At the DD-PBE0 + transition-state theory with r²SCAN prefactors level, oxygen vacancy (V_O) in amorphous indium gallium zinc oxide with In:Ga:Zn = 4:1:1 (mean over samples) (remark: a learned potential made the glass; not checked against measurements) shows a log10 of the effective defect diffusivity in cm²/s at 100 °C, Fermi level at the conduction band minimum, including trapping at charge 0 of -19.8, a log10 of the effective defect diffusivity in cm²/s at 200 °C, Fermi level at the conduction band minimum, including trapping at charge 0 of -15.8, a log10 of the effective defect diffusivity in cm²/s at 300 °C, Fermi level at the conduction band minimum, including trapping at charge 0 of -13.3 and a log10 of the effective defect diffusivity in cm²/s at 400 °C, Fermi level at the conduction band minimum, including trapping at charge 0 of -11.5.
According to DD-PBE0 + transition-state theory with r²SCAN prefactors, O-site vacancy in 1:2 Ga:Zn amorphous oxide (cation atomic ratio) (156-atom sample no. 7) (remark: a learned potential made the glass; not checked against measurements; the highest saddle's energy is only estimated; corrected for the glass's own relaxation) has a log10 of the effective defect diffusivity in cm²/s at 100 °C, Fermi level at the conduction band minimum, including trapping at charge 0 of -35.1, a log10 of the effective defect diffusivity in cm²/s at 200 °C, Fermi level at the conduction band minimum, including trapping at charge 0 of -27.3, a log10 of the effective defect diffusivity in cm²/s at 300 °C, Fermi level at the conduction band minimum, including trapping at charge 0 of -22.2 and a log10 of the effective defect diffusivity in cm²/s at 400 °C, Fermi level at the conduction band minimum, including trapping at charge 0 of -18.6.
At the HSE06 (relaxed in HSE06) + transition-state theory with r²SCAN prefactors level, a-In-Ga-Zn-O (In:Ga:Zn = 5:1:3) containing an H_i defect (168-atom sample no. 6) (remark: a learned potential made the glass; the activation energy is too high, to judge by measurements) shows a log10 D (cm²/s) at 100 °C, q = +1 of -18.9, a log10 D (cm²/s) at 200 °C, q = +1 of -15.1, a log10 D (cm²/s) at 300 °C, q = +1 of -12.6 and a log10 D (cm²/s) at 400 °C, q = +1 of -10.9.
At the DD-PBE0 + transition-state theory with r²SCAN prefactors level, O-site vacancy in 1:5 Ga:Zn amorphous oxide (cation atomic ratio) (150-atom sample no. 3) (remark: a learned potential made the glass; not checked against measurements) shows a log10 D (cm²/s) at 100 °C, q = +2 of -25.0, a log10 D (cm²/s) at 200 °C, q = +2 of -20.2, a log10 D (cm²/s) at 300 °C, q = +2 of -17.0 and a log10 D (cm²/s) at 400 °C, q = +2 of -14.8.
According to HSE06 + transition-state theory with r²SCAN prefactors, an O vacancy in amorphous InGaZnO4 of low density (4.75 g/cm³) (mean over samples) (remark: a learned potential made the glass; not checked against measurements) has a log10 of the effective defect diffusivity in cm²/s at 100 °C, Fermi level at the conduction band minimum, including trapping at charge 0 of -28.0, a log10 of the effective defect diffusivity in cm²/s at 200 °C, Fermi level at the conduction band minimum, including trapping at charge 0 of -22.3, a log10 of the effective defect diffusivity in cm²/s at 300 °C, Fermi level at the conduction band minimum, including trapping at charge 0 of -18.5 and a log10 of the effective defect diffusivity in cm²/s at 400 °C, Fermi level at the conduction band minimum, including trapping at charge 0 of -15.9.
According to DD-PBE0 + transition-state theory with r²SCAN prefactors, oxygen vacancy (V_O) in amorphous indium gallium zinc oxide with In:Ga:Zn = 3:1:1 (168-atom sample no. 5) (remark: a learned potential made the glass; not checked against measurements; corrected for the glass's own relaxation) has a log10 of the effective defect diffusivity in cm²/s at 100 °C, Fermi level at the conduction band minimum, including trapping at charge 0 of -18.3, a log10 of the effective defect diffusivity in cm²/s at 200 °C, Fermi level at the conduction band minimum, including trapping at charge 0 of -14.7, a log10 of the effective defect diffusivity in cm²/s at 300 °C, Fermi level at the conduction band minimum, including trapping at charge 0 of -12.3 and a log10 of the effective defect diffusivity in cm²/s at 400 °C, Fermi level at the conduction band minimum, including trapping at charge 0 of -10.7.
At the HSE06 (relaxed in HSE06) + transition-state theory with r²SCAN prefactors level, interstitial H in amorphous Ga-Zn oxide (Ga:Zn = 5:1) (174-atom sample no. 2) (remark: a learned potential made the glass; the activation energy is too high, to judge by measurements) shows a log10 D (cm²/s) at 100 °C, q = +1 of -14.2, a log10 D (cm²/s) at 200 °C, q = +1 of -11.7, a log10 D (cm²/s) at 300 °C, q = +1 of -10.1 and a log10 D (cm²/s) at 400 °C, q = +1 of -9.0.
According to HSE06 (relaxed in HSE06) + transition-state theory with r²SCAN prefactors, oxygen vacancy (V_O) in amorphous indium gallium zinc oxide with In:Ga:Zn = 1:1:2 (162-atom sample no. 2) (remark: a learned potential made the glass; not checked against measurements) has a log10 of the effective defect diffusivity in cm²/s at 100 °C, Fermi level at the conduction band minimum, including trapping at charge 0 of -19.9, a log10 of the effective defect diffusivity in cm²/s at 200 °C, Fermi level at the conduction band minimum, including trapping at charge 0 of -15.8, a log10 of the effective defect diffusivity in cm²/s at 300 °C, Fermi level at the conduction band minimum, including trapping at charge 0 of -13.3 and a log10 of the effective defect diffusivity in cm²/s at 400 °C, Fermi level at the conduction band minimum, including trapping at charge 0 of -11.5.
At the HISS + transition-state theory with r²SCAN prefactors level, an O vacancy in amorphous In-Ga-Zn oxide (In:Ga:Zn = 3:2:1) (174-atom sample no. 2) (remark: a learned potential made the glass; not checked against measurements; the highest saddle's energy is only estimated; corrected for the glass's own relaxation) shows a log10 D (cm²/s) at 100 °C, q = +2 of -22.5, a log10 D (cm²/s) at 200 °C, q = +2 of -17.7, a log10 D (cm²/s) at 300 °C, q = +2 of -14.6 and a log10 D (cm²/s) at 400 °C, q = +2 of -12.4.
According to HSE06 + transition-state theory with r²SCAN prefactors, oxygen vacancy (V_O) in amorphous indium gallium zinc oxide with In:Ga:Zn = 1:2:1 (171-atom sample no. 5) (remark: a learned potential made the glass; not checked against measurements; corrected for the glass's own relaxation) has a log10 of the effective defect diffusivity in cm²/s at 100 °C, Fermi level at the conduction band minimum, including trapping at charge 0 of -29.3, a log10 of the effective defect diffusivity in cm²/s at 200 °C, Fermi level at the conduction band minimum, including trapping at charge 0 of -23.2, a log10 of the effective defect diffusivity in cm²/s at 300 °C, Fermi level at the conduction band minimum, including trapping at charge 0 of -19.2 and a log10 of the effective defect diffusivity in cm²/s at 400 °C, Fermi level at the conduction band minimum, including trapping at charge 0 of -16.4.
At the r²SCAN + transition-state theory level, oxygen vacancy (V_O) in amorphous indium gallium zinc oxide with In:Ga:Zn = 1:3:6 (154-atom sample no. 1) (remark: a learned potential made the glass; not checked against measurements) shows a log10 D (cm²/s) at 100 °C, q = +2 of -20.7, a log10 D (cm²/s) at 200 °C, q = +2 of -16.4, a log10 D (cm²/s) at 300 °C, q = +2 of -13.7 and a log10 D (cm²/s) at 400 °C, q = +2 of -11.8.
At the HISS + transition-state theory with r²SCAN prefactors level, O-site vacancy in 1:2 In:Zn amorphous oxide (cation atomic ratio) (156-atom sample no. 6) (remark: a learned potential made the glass; not checked against measurements; the highest saddle's energy is only estimated) shows a log10 of the effective defect diffusivity in cm²/s at 400 °C, Fermi level at the conduction band minimum, including trapping at charge 0 of -11.4.
According to HSE06 (relaxed in HSE06) + transition-state theory with r²SCAN prefactors, H interstitial in amorphous In-Ga-O (In:Ga = 1:5) (180-atom sample no. 2) (remark: a learned potential made the glass; the activation energy is too high, to judge by measurements) has a log10 of the effective defect diffusivity in cm²/s at 100 °C, Fermi level at the conduction band minimum, including trapping at charge -1 of -19.5, a log10 of the effective defect diffusivity in cm²/s at 200 °C, Fermi level at the conduction band minimum, including trapping at charge -1 of -15.9, a log10 of the effective defect diffusivity in cm²/s at 300 °C, Fermi level at the conduction band minimum, including trapping at charge -1 of -13.5 and a log10 of the effective defect diffusivity in cm²/s at 400 °C, Fermi level at the conduction band minimum, including trapping at charge -1 of -11.9.
According to HSE06 + transition-state theory with r²SCAN prefactors, interstitial H in amorphous Ga-Zn oxide (Ga:Zn = 1:1) (mean over samples) (remark: a learned potential made the glass; the activation energy is too high, to judge by measurements) has a log10 of the effective defect diffusivity in cm²/s at 100 °C, Fermi level at the conduction band minimum, including trapping at charge -1 of -17.4, a log10 of the effective defect diffusivity in cm²/s at 200 °C, Fermi level at the conduction band minimum, including trapping at charge -1 of -14.0, a log10 of the effective defect diffusivity in cm²/s at 300 °C, Fermi level at the conduction band minimum, including trapping at charge -1 of -11.8 and a log10 of the effective defect diffusivity in cm²/s at 400 °C, Fermi level at the conduction band minimum, including trapping at charge -1 of -10.3.
At the HSE06 (relaxed in HSE06) + transition-state theory with r²SCAN prefactors level, oxygen vacancy in amorphous In₂O₃ (mean over samples) (remark: a learned potential made the glass; not checked against measurements) shows a log10 D (cm²/s) at 100 °C, q = +2 of -16.6, a log10 D (cm²/s) at 200 °C, q = +2 of -13.4, a log10 D (cm²/s) at 300 °C, q = +2 of -11.3 and a log10 D (cm²/s) at 400 °C, q = +2 of -9.8.
According to HSE06 (relaxed in HSE06) + transition-state theory with r²SCAN prefactors, O-site vacancy in 2:1 In:Ga amorphous oxide (cation atomic ratio) (180-atom sample no. 2) (remark: a learned potential made the glass; not checked against measurements; the highest saddle's energy is only estimated) has a log10 D (cm²/s) at 100 °C, q = +2 of -18.3, a log10 D (cm²/s) at 200 °C, q = +2 of -14.6, a log10 D (cm²/s) at 300 °C, q = +2 of -12.1 and a log10 D (cm²/s) at 400 °C, q = +2 of -10.4.
At the r²SCAN + transition-state theory level, a-In-Ga-Zn-O (In:Ga:Zn = 4:2:3) containing an H_i defect (mean over samples) (remark: a learned potential made the glass; the activation energy is too high, to judge by measurements) shows a log10 of the effective defect diffusivity in cm²/s at 100 °C, Fermi level at the conduction band minimum, including trapping at charge -1 of -19.6, a log10 of the effective defect diffusivity in cm²/s at 200 °C, Fermi level at the conduction band minimum, including trapping at charge -1 of -15.6, a log10 of the effective defect diffusivity in cm²/s at 300 °C, Fermi level at the conduction band minimum, including trapping at charge -1 of -13.0 and a log10 of the effective defect diffusivity in cm²/s at 400 °C, Fermi level at the conduction band minimum, including trapping at charge -1 of -11.1.
According to r²SCAN + transition-state theory, oxygen vacancy in amorphous Ga₂O₃ (180-atom sample no. 2) (remark: a learned potential made the glass; not checked against measurements) has a log10 D (cm²/s) at 100 °C, q = +2 of -26.2, a log10 D (cm²/s) at 200 °C, q = +2 of -21.0, a log10 D (cm²/s) at 300 °C, q = +2 of -17.6 and a log10 D (cm²/s) at 400 °C, q = +2 of -15.3.
According to HSE06 (relaxed in HSE06) + transition-state theory with r²SCAN prefactors, oxygen vacancy (V_O) in amorphous indium gallium zinc oxide with In:Ga:Zn = 2:1:2 (161-atom sample no. 3) (remark: a learned potential made the glass; not checked against measurements) has a log10 of the effective defect diffusivity in cm²/s at 100 °C, Fermi level at the conduction band minimum, including trapping at charge 0 of -19.7, a log10 of the effective defect diffusivity in cm²/s at 200 °C, Fermi level at the conduction band minimum, including trapping at charge 0 of -15.9, a log10 of the effective defect diffusivity in cm²/s at 300 °C, Fermi level at the conduction band minimum, including trapping at charge 0 of -13.4 and a log10 of the effective defect diffusivity in cm²/s at 400 °C, Fermi level at the conduction band minimum, including trapping at charge 0 of -11.8.
According to DD-PBE0 + transition-state theory with r²SCAN prefactors, O-site vacancy in 1:1 In:Ga amorphous oxide (cation atomic ratio) (180-atom sample no. 2) (remark: a learned potential made the glass; not checked against measurements; corrected for the glass's own relaxation) has a log10 of the effective defect diffusivity in cm²/s at 100 °C, Fermi level at the conduction band minimum, including trapping at charge 0 of -22.9, a log10 of the effective defect diffusivity in cm²/s at 200 °C, Fermi level at the conduction band minimum, including trapping at charge 0 of -18.2, a log10 of the effective defect diffusivity in cm²/s at 300 °C, Fermi level at the conduction band minimum, including trapping at charge 0 of -15.2 and a log10 of the effective defect diffusivity in cm²/s at 400 °C, Fermi level at the conduction band minimum, including trapping at charge 0 of -13.0.
According to HSE06 + transition-state theory with r²SCAN prefactors, an O vacancy in amorphous In-Ga-Zn oxide (In:Ga:Zn = 2:1:1) (171-atom sample no. 5) (remark: a learned potential made the glass; not checked against measurements) has a log10 of the effective defect diffusivity in cm²/s at 100 °C, Fermi level at the conduction band minimum, including trapping at charge 0 of -23.0, a log10 of the effective defect diffusivity in cm²/s at 200 °C, Fermi level at the conduction band minimum, including trapping at charge 0 of -18.3, a log10 of the effective defect diffusivity in cm²/s at 300 °C, Fermi level at the conduction band minimum, including trapping at charge 0 of -15.3 and a log10 of the effective defect diffusivity in cm²/s at 400 °C, Fermi level at the conduction band minimum, including trapping at charge 0 of -13.2.
According to HISS + transition-state theory with r²SCAN prefactors, oxygen vacancy (V_O) in amorphous indium gallium zinc oxide with In:Ga:Zn = 2:1:3 (162-atom sample no. 7) (remark: a learned potential made the glass; not checked against measurements) has a log10 D (cm²/s) at 100 °C, q = +2 of -25.1, a log10 D (cm²/s) at 200 °C, q = +2 of -19.8, a log10 D (cm²/s) at 300 °C, q = +2 of -16.4 and a log10 D (cm²/s) at 400 °C, q = +2 of -14.0.
At the HSE06 + transition-state theory with r²SCAN prefactors level, O-site vacancy in 3:1 In:Ga amorphous oxide (cation atomic ratio) (180-atom sample no. 6) (remark: a learned potential made the glass; not checked against measurements; corrected for the glass's own relaxation) shows a log10 of the effective defect diffusivity in cm²/s at 300 °C, Fermi level at the conduction band minimum, including trapping at charge 0 of -12.0.
At the HSE06 (relaxed in HSE06) + transition-state theory with r²SCAN prefactors level, O-site vacancy in 2:1 Ga:Zn amorphous oxide (cation atomic ratio) (168-atom sample no. 2) (remark: a learned potential made the glass; not checked against measurements) shows a log10 D (cm²/s) at 100 °C, q = +2 of -22.1, a log10 D (cm²/s) at 200 °C, q = +2 of -17.5, a log10 D (cm²/s) at 300 °C, q = +2 of -14.4 and a log10 D (cm²/s) at 400 °C, q = +2 of -12.3.
At the HISS + transition-state theory with r²SCAN prefactors level, O-site vacancy in 5:1 In:Zn amorphous oxide (cation atomic ratio) (174-atom sample no. 3) (remark: a learned potential made the glass; not checked against measurements; corrected for the glass's own relaxation) shows a log10 D (cm²/s) at 100 °C, q = +2 of -22.0, a log10 D (cm²/s) at 200 °C, q = +2 of -17.4, a log10 D (cm²/s) at 300 °C, q = +2 of -14.4 and a log10 D (cm²/s) at 400 °C, q = +2 of -12.3.
At the HSE06 (relaxed in HSE06) + transition-state theory with r²SCAN prefactors level, interstitial H in amorphous In-Ga oxide (In:Ga = 1:2) (180-atom sample no. 6) (remark: a learned potential made the glass; the activation energy is too high, to judge by measurements) shows a log10 D (cm²/s) at 100 °C, q = +1 of -17.3, a log10 D (cm²/s) at 200 °C, q = +1 of -14.0, a log10 D (cm²/s) at 300 °C, q = +1 of -11.9 and a log10 D (cm²/s) at 400 °C, q = +1 of -10.4.
At the HISS + transition-state theory with r²SCAN prefactors level, oxygen vacancy (V_O) in amorphous indium gallium zinc oxide with In:Ga:Zn = 1:3:2 (168-atom sample no. 1) (remark: a learned potential made the glass; not checked against measurements; corrected for the glass's own relaxation) shows a log10 of the effective defect diffusivity in cm²/s at 100 °C, Fermi level at the conduction band minimum, including trapping at charge 0 of -28.3, a log10 of the effective defect diffusivity in cm²/s at 200 °C, Fermi level at the conduction band minimum, including trapping at charge 0 of -22.5, a log10 of the effective defect diffusivity in cm²/s at 300 °C, Fermi level at the conduction band minimum, including trapping at charge 0 of -18.8 and a log10 of the effective defect diffusivity in cm²/s at 400 °C, Fermi level at the conduction band minimum, including trapping at charge 0 of -16.2.
At the DD-PBE0 + transition-state theory with r²SCAN prefactors level, O-site vacancy in 2:1 In:Zn amorphous oxide (cation atomic ratio) (168-atom sample no. 1) (remark: a learned potential made the glass; not checked against measurements) shows a log10 D (cm²/s) at 100 °C, q = +2 of -11.9, a log10 D (cm²/s) at 200 °C, q = +2 of -9.5, a log10 D (cm²/s) at 300 °C, q = +2 of -7.9 and a log10 D (cm²/s) at 400 °C, q = +2 of -6.9.
At the HSE06 + transition-state theory with r²SCAN prefactors level, oxygen vacancy (V_O) in amorphous indium gallium zinc oxide with In:Ga:Zn = 1:4:1 (174-atom sample no. 2) (remark: a learned potential made the glass; not checked against measurements) shows a log10 of the effective defect diffusivity in cm²/s at 100 °C, Fermi level at the conduction band minimum, including trapping at charge 0 of -19.5, a log10 of the effective defect diffusivity in cm²/s at 200 °C, Fermi level at the conduction band minimum, including trapping at charge 0 of -15.5, a log10 of the effective defect diffusivity in cm²/s at 300 °C, Fermi level at the conduction band minimum, including trapping at charge 0 of -12.9 and a log10 of the effective defect diffusivity in cm²/s at 400 °C, Fermi level at the conduction band minimum, including trapping at charge 0 of -11.1.
According to r²SCAN + transition-state theory, O-site vacancy in 1:3 In:Zn amorphous oxide (cation atomic ratio) (153-atom sample no. 5) (remark: a learned potential made the glass; not checked against measurements) has a log10 of the effective defect diffusivity in cm²/s at 100 °C, Fermi level at the conduction band minimum, including trapping at charge 0 of -15.1, a log10 of the effective defect diffusivity in cm²/s at 200 °C, Fermi level at the conduction band minimum, including trapping at charge 0 of -12.1, a log10 of the effective defect diffusivity in cm²/s at 300 °C, Fermi level at the conduction band minimum, including trapping at charge 0 of -10.1 and a log10 of the effective defect diffusivity in cm²/s at 400 °C, Fermi level at the conduction band minimum, including trapping at charge 0 of -8.7.